First-principles data

Formula  Space group  Functional  Remark  Result
SrCaSnO4  Pmc21  rigid-ion Morse (force field)  -  VRH shear modulus G 56.18 GPa; modulus of elasticity (Hill average) 144.8 GPa; highest zone-center phonon frequency of the computed cell 701.2 cm-1; energy relative to the composition-weighted average of Ca2SnO4 and Sr2SnO4 in their Pbam forms 10.71 meV atom⁻¹; Poisson's ratio (Voigt–Reuss–Hill average) 0.288; v_L (polycrystal) 6.014 km/s
Cd3 Se4 Zn1  P-4m2, #115  Stillinger-Weber (force field)  -  VRH shear modulus G 30.17 GPa; modulus of elasticity (Hill average) 76.81 GPa; stiffness matrix element C11 104.0 GPa; stiffness matrix element C12 28.78 GPa; stiffness matrix element C13 38.67 GPa; stiffness matrix element C33 87.37 GPa
Br1 Cl4 I1 Tl2 Zr1  Cm, #8  GGA-PBEsol  -  VRH shear modulus G 3.69 GPa; modulus of elasticity (Hill average) 10.00 GPa; highest zone-center phonon frequency of the computed cell 306.4 cm-1; energy relative to the composition-weighted average of Tl2ZrCl4Br2 and Tl2ZrCl4I2 in their C2/m forms 1.687 meV atom⁻¹; Poisson's ratio (Voigt–Reuss–Hill average) 0.356; v_L (polycrystal) 1.794 km/s
digallium tritelluride  Cc, #9  GGA-PBEsol  -  VRH shear modulus G 17.91 GPa; modulus of elasticity (Hill average) 44.13 GPa; Poisson's ratio (Voigt–Reuss–Hill average) 0.232; v_L (polycrystal) 3.010 km/s; aggregate shear-wave velocity V_S 1.779 km/s
Ag1 Cd2 Ga1 S4  I-42m, #121  MACE-MPA-0 (machine-learned potential)  -  VRH shear modulus G 16.68 GPa; modulus of elasticity (Hill average) 45.23 GPa; stiffness matrix element C11 64.39 GPa; stiffness matrix element C12 46.95 GPa; stiffness matrix element C13 45.67 GPa; stiffness matrix element C33 63.95 GPa
Hf1 P2 Ru2  I4/mmm, #139  MACE-MPA-0 (machine-learned potential)  -  VRH shear modulus G 45.99 GPa; modulus of elasticity (Hill average) 129.0 GPa; stiffness matrix element C11 339.5 GPa; stiffness matrix element C12 138.5 GPa; stiffness matrix element C13 173.1 GPa; stiffness matrix element C33 336.2 GPa
Bi1 K3 O9 Ta2  P-3m1, #164  GGA-PBEsol  -  VRH shear modulus G 109.5 GPa; modulus of elasticity (Hill average) 270.0 GPa; stiffness matrix element C11 307.2 GPa; stiffness matrix element C12 87.65 GPa; stiffness matrix element C13 111.2 GPa
Ru7 Ti1  Fm-3m, #225  GFN1-xTB (tight binding)  -  VRH shear modulus G 131.6 GPa; modulus of elasticity (Hill average) 321.9 GPa; stiffness matrix element C11 308.6 GPa; stiffness matrix element C12 136.5 GPa; stiffness matrix element C44 174.9 GPa; Poisson's ratio (Voigt–Reuss–Hill average) 0.223
cubic double perovskite Sr2MnTeO6  -  MACE-MPA-0 (machine-learned potential)  not the ground state  VRH shear modulus G 59.57 GPa; modulus of elasticity (Hill average) 152.9 GPa; stiffness matrix element C11 202.1 GPa; stiffness matrix element C12 75.77 GPa; stiffness matrix element C44 57.27 GPa; highest zone-center phonon frequency of the computed cell 706.9 cm-1
CdO  P63/m  GGA-PBEsol  -  VRH shear modulus G 12.69 GPa; modulus of elasticity (Hill average) 36.17 GPa; stiffness matrix element C11 93.86 GPa; stiffness matrix element C12 65.18 GPa; stiffness matrix element C13 76.92 GPa; stiffness matrix element C33 114.0 GPa
yttrium sesquiselenide  R-3c, #167  MACE-MPA-0+D3(BJ) (machine-learned potential)  -  VRH shear modulus G 20.22 GPa; modulus of elasticity (Hill average) 54.48 GPa; stiffness matrix element C11 81.38 GPa; stiffness matrix element C12 49.46 GPa; stiffness matrix element C13 46.40 GPa; stiffness matrix element C33 87.85 GPa
Be2 Cl3 I1  Cm, #8  rVV10  -  VRH shear modulus G 6.32 GPa; modulus of elasticity (Hill average) 16.19 GPa; Poisson's ratio (Voigt–Reuss–Hill average) 0.282
S5 Se3 Sn3 W1  Pm, #6  rVV10  -  VRH shear modulus G 17.95 GPa; modulus of elasticity (Hill average) 45.52 GPa; Poisson's ratio (Voigt–Reuss–Hill average) 0.268
As1 In2 N1  P-4m2, #115  GGA-PBEsol  -  VRH shear modulus G 29.95 GPa; modulus of elasticity (Hill average) 80.28 GPa; stiffness matrix element C11 135.3 GPa; stiffness matrix element C12 59.43 GPa; stiffness matrix element C13 70.45 GPa; stiffness matrix element C33 92.92 GPa
Al1 Ga1 P1 Sb1  Pmm2, #25  DFT-LDA  -  VRH shear modulus G 38.49 GPa; modulus of elasticity (Hill average) 97.75 GPa; Poisson's ratio (Voigt–Reuss–Hill average) 0.270; theoretical Vickers hardness (H_v, empirical model) 5.813 GPa; v_L (polycrystal) 5.296 km/s
SnSi7C8  F-43m  PET-OMAD-S (machine-learned potential)  -  VRH shear modulus G 146.3 GPa; modulus of elasticity (Hill average) 353.0 GPa; stiffness matrix element C11 334.8 GPa; stiffness matrix element C12 133.6 GPa; stiffness matrix element C44 188.0 GPa; Poisson's ratio (Voigt–Reuss–Hill average) 0.207
Ag1 Ba1 Ca1 Cd1  Amm2, #38  PET-OMAD-S (machine-learned potential)  -  VRH shear modulus G 9.82 GPa; modulus of elasticity (Hill average) 25.80 GPa; Poisson's ratio (Voigt–Reuss–Hill average) 0.314; v_L (polycrystal) 2.653 km/s; aggregate shear-wave velocity V_S 1.381 km/s; Debye temperature Θ_D from the average sound velocity 144.8 K
Bi1 I6 K2 Li1  R3, #146  GGA-PBEsol  -  VRH shear modulus G 3.90 GPa; modulus of elasticity (Hill average) 10.75 GPa; stiffness matrix element C11 23.19 GPa; stiffness matrix element C12 14.98 GPa; stiffness matrix element C13 10.73 GPa
Al5 As3 Sb2  I-4m2, #119  PET-OMAD-S+D3(BJ) (machine-learned potential)  -  VRH shear modulus G 31.33 GPa; modulus of elasticity (Hill average) 80.78 GPa; stiffness matrix element C11 110.2 GPa; stiffness matrix element C12 29.98 GPa; stiffness matrix element C13 51.00 GPa; stiffness matrix element C33 90.55 GPa
H1 Mg1 Ra1 Sb1  P3m1, #156  PET-MAD-S 1.6 (machine-learned potential)  -  VRH shear modulus G 18.06 GPa; modulus of elasticity (Hill average) 46.12 GPa; stiffness matrix element C11 69.17 GPa; stiffness matrix element C12 25.68 GPa; stiffness matrix element C13 22.43 GPa; stiffness matrix element C33 41.60 GPa
Ca1 Li2 S1 Si1 Te3  Cm, #8  PET-OMat-S (machine-learned potential)  -  VRH shear modulus G 10.96 GPa; modulus of elasticity (Hill average) 28.54 GPa; Poisson's ratio (Voigt–Reuss–Hill average) 0.302; v_L (polycrystal) 3.190 km/s; aggregate shear-wave velocity V_S 1.698 km/s; Debye temperature Θ_D from the average sound velocity 188.0 K
Hf1 Mo3 Nb2  Amm2, #38  PET-MAD-S 1.6 (machine-learned potential)  -  VRH shear modulus G 63.34 GPa; modulus of elasticity (Hill average) 167.0 GPa; Poisson's ratio (Voigt–Reuss–Hill average) 0.318; v_L (polycrystal) 4.769 km/s; aggregate shear-wave velocity V_S 2.463 km/s; Debye temperature Θ_D from the average sound velocity 317.5 K
Au1 Ca1 Cu1 La1  F-43m, #216  MACE-MPA-0 (machine-learned potential)  -  VRH shear modulus G 20.23 GPa; modulus of elasticity (Hill average) 53.51 GPa; stiffness matrix element C11 82.77 GPa; stiffness matrix element C12 34.08 GPa; stiffness matrix element C44 17.87 GPa; Poisson's ratio (Voigt–Reuss–Hill average) 0.323
CaHfSb  P4/nmm  PET-OMat-S (machine-learned potential)  -  VRH shear modulus G 33.57 GPa; modulus of elasticity (Hill average) 85.07 GPa; stiffness matrix element C11 102.2 GPa; stiffness matrix element C12 58.19 GPa; stiffness matrix element C13 32.60 GPa; stiffness matrix element C33 99.86 GPa
Ag1 As2 Ga3 Se2  P-4m2, #115  GGA-PBEsol  -  VRH shear modulus G 26.98 GPa; modulus of elasticity (Hill average) 70.92 GPa; stiffness matrix element C11 107.4 GPa; stiffness matrix element C12 30.53 GPa; stiffness matrix element C13 50.81 GPa; stiffness matrix element C33 93.52 GPa
Sn2Pb3Se6  C2  PET-MAD-S 1.6 (machine-learned potential)  -  VRH shear modulus G 16.11 GPa; modulus of elasticity (Hill average) 40.57 GPa; Poisson's ratio (Voigt–Reuss–Hill average) 0.259; v_L (polycrystal) 2.718 km/s; aggregate shear-wave velocity V_S 1.550 km/s; Debye temperature Θ_D from the average sound velocity 165.1 K
Mn4 Ti1 Zr1  F-43m, #216  PET-OMat-S (machine-learned potential)  -  VRH shear modulus G 39.67 GPa; modulus of elasticity (Hill average) 110.2 GPa; stiffness matrix element C11 211.2 GPa; stiffness matrix element C12 141.2 GPa; stiffness matrix element C44 43.15 GPa; Poisson's ratio (Voigt–Reuss–Hill average) 0.388
As1 B4 N2 P1  P3m1, #156  HSE  -  VRH shear modulus G 174.6 GPa; modulus of elasticity (Hill average) 413.6 GPa; stiffness matrix element C11 431.6 GPa; stiffness matrix element C12 115.7 GPa; stiffness matrix element C13 57.39 GPa; stiffness matrix element C33 658.9 GPa
Cu8 Nb1 Ta1 Ti2  C2/m, #12  PET-OMat-S (machine-learned potential)  -  VRH shear modulus G 69.49 GPa; modulus of elasticity (Hill average) 181.1 GPa; highest zone-center phonon frequency of the computed cell 295.2 cm-1; energy relative to the composition-weighted average of TiNbCu4 and TiTaCu4 in their Immm forms -0.004 meV atom⁻¹; Poisson's ratio (Voigt–Reuss–Hill average) 0.303; v_L (polycrystal) 5.239 km/s
Sr4ZrPb3O12  P-1  SevenNet-0 (machine-learned potential)  -  VRH shear modulus G 52.32 GPa; modulus of elasticity (Hill average) 135.7 GPa; highest zone-center phonon frequency of the computed cell 646.7 cm-1; energy relative to the composition-weighted average of SrZrO3 and SrPbO3 in their Pnma forms 4.610 meV atom⁻¹; Poisson's ratio (Voigt–Reuss–Hill average) 0.297; v_L (polycrystal) 5.123 km/s
Al1 As4 Ga2 In1  I-4, #82  r²SCAN  -  VRH shear modulus G 41.54 GPa; modulus of elasticity (Hill average) 104.0 GPa; stiffness matrix element C11 108.6 GPa; stiffness matrix element C12 50.39 GPa; stiffness matrix element C13 50.67 GPa
Bi2 Ca1 Li4  R-3m, #166  PET-OMat-S+D3(BJ) (machine-learned potential)  -  VRH shear modulus G 25.11 GPa; modulus of elasticity (Hill average) 59.10 GPa; stiffness matrix element C11 76.52 GPa; stiffness matrix element C12 10.92 GPa; stiffness matrix element C13 10.07 GPa; stiffness matrix element C33 60.77 GPa